Calculated properties

We ran r2SCAN+rVV10 on Fm$\bar{3}$m thorium dioxide (110) covered by P$\bar{4}$3m copper tantalum sulfide (110) and found that its separation work is 0.957 J/m², its minimum distance across the interface d$_{min}$ is 1.87 Å and its interface dipole (ID) is 1.26 eV.

When P$\bar{4}$3n silver phosphate (110) covered by F$\bar{4}$3m cadmium selenide (110) is calculated with r2SCAN+rVV10, the separation work is 0.804 J/m², the minimum distance across the interface d$_{min}$ is 2.24 Å and the interface dipole (ID) is 0.294 eV.

When In0.125Al0.75Ga0.125As/In0.25Al0.75As0.75P0.25 on GaAs(001) is calculated with HSE06 with spin–orbit coupling, the conduction-band offset (In$_{0.25}$Al$_{0.75}$As$_{0.75}$P$_{0.25}$ minus In$_{0.125}$Al$_{0.75}$Ga$_{0.125}$As) is -0.0419 eV, the valence-band offset (In$_{0.125}$Al$_{0.75}$Ga$_{0.125}$As minus In$_{0.25}$Al$_{0.75}$As$_{0.75}$P$_{0.25}$) is 0.0822 eV, the theoretical bandgap of In$_{0.125}$Al$_{0.75}$Ga$_{0.125}$As is 1.87 eV and the theoretical bandgap of In$_{0.25}$Al$_{0.75}$As$_{0.75}$P$_{0.25}$ is 1.91 eV.

When Pm$\bar{3}$m KHgF$_{3}$(100) covered by Pbam Ti$_{9}$Se$_{2}$(010) is calculated with r2SCAN+rVV10 (remark: this method failed a lab check: work of separation), the separation work is 3.71 J/m².

When Fdd2 Sr$_{3}$As$_{4}$(010) covered by Pnma La$_{2}$TiO$_{5}$(001) is calculated with r2SCAN+rVV10, the separation work is 1.03 J/m², the minimum distance across the interface d$_{min}$ is 1.86 Å and the interface dipole (ID) is -1.04 eV.

When P6$_{3}$/mmc tungsten disulfide (0001) on top of Pbcm thallium fluoride (001) is calculated with r2SCAN+rVV10 with HSE06 band edges, the valence-band offset (WS$_{2}$ minus TlF) is 1.03 eV and the conduction-band offset (WS$_{2}$ minus TlF) is -0.961 eV.

We ran r2SCAN+rVV10 with HSE06 band edges on 1L-WSSe (S side down) in contact with tantalum nitride (100) (remark: this method failed a lab check: a barrier's change between two contacts, against spectra) and found that its n-SBH is 0.445 eV and its p-SBH is 1.48 eV.

When rhombohedral Y$_{2}$Zn$_{2}$Te (space group No. 166) is calculated with r2SCAN, the bulk modulus B is 66 GPa.

We ran r2SCAN+rVV10 with HSE06 band edges on F$\bar{4}$3m aluminum antimonide (110) on top of F$\bar{4}$3m ScPtSb(110) and found that its valence-band offset (AlSb minus ScPtSb) is -1.19 eV and its conduction-band offset (AlSb minus ScPtSb) is -0.417 eV.

We ran r2SCAN+rVV10 on I$\bar{4}$2d copper indium diselenide (101) covered by Cmc2$_{1}$ disilicon dinitride oxide (110) and found that its separation work is 1.03 J/m², its minimum distance across the interface d$_{min}$ is 1.87 Å and its interface dipole (ID) is 0.167 eV.

When the interface of strontium stannate with potassium tantalate grown on GdScO$_{3}$(001) is calculated with a dielectric-dependent hybrid with spin–orbit coupling, the valence-band offset (SrSnO$_{3}$ minus KTaO$_{3}$) is -0.385 eV, the theoretical bandgap of SrSnO$_{3}$ is 4.50 eV and the theoretical bandgap of KTaO$_{3}$ is 3.80 eV.

We ran r2SCAN+rVV10 on P$\bar{1}$ CaGe$_{2}$O$_{5}$(100) covered by Pnma molybdenum trioxide (100) and found that its separation work is 0.368 J/m², its minimum distance across the interface d$_{min}$ is 2.44 Å and its interface dipole (ID) is -0.118 eV.

When MgGeAs2 (space group I-42d) is calculated with HSE06, the valence band complexity factor N$_{v}$*K* from HSE06 is 0.9, the hole mass m$_{h}$ along the lowest-mass direction with the HSE06 hybrid functional is 0.21 m_0, the HSE06 hole effective mass along the heaviest direction is 0.48 m_0, the minimum vertical separation between the two highest valence bands near the VBM (HSE06) is 0.13 eV, the assured valence-band Fermi surface complexity factor N$_{v}$*K* from HSE06 is 0.9 and the assured DOS mass m$_{d}$* for holes from HSE06 is 0.31 m_0.

We ran r2SCAN+rVV10 on F$\bar{4}$3m LuNiSb(110) covered by I$\bar{4}$2d copper indium sulfide (110) and found that its separation work is 1.52 J/m², its minimum distance across the interface d$_{min}$ is 2.29 Å and its interface dipole (ID) is 1.05 eV.

We ran r2SCAN+rVV10 with HSE06 band edges on a P6$_{3}$/mmc strontium(0001)/I4/mmm Ba$_{4}$As$_{2}$O(001) stack (remark: this method failed a lab check: a barrier's change between two metals on one substrate) and found that its n-SBH is -0.294 eV and its p-SBH is 1.43 eV.

We ran r2SCAN on cubic Sr$_{2}$Nb$_{2}$O$_{7}$ (space group No. 227) and found that its magnetic moment per atom is 0.00 μ_B/atom.